Simulation summary

m-ZrO2 (-111) slab in vacuum (P21/c, 8 cation layers), bare slab, in-plane cell relaxed, areas from the unrelaxed cell; r²SCAN+rVV10 (remark: not checked against measurements); mean nearest-neighbor cation–anion distance in cation layer 1 from the surface (two-face average): 2.119 angstrom; mean nearest-neighbor cation–anion distance in cation layer 2 from the surface (two-face average): 2.140 angstrom; mean nearest-neighbor cation–anion distance in cation layer 3 from the surface (two-face average): 2.139 angstrom; mean nearest-neighbor cation–anion distance in cation layer 4 from the surface (two-face average): 2.140 angstrom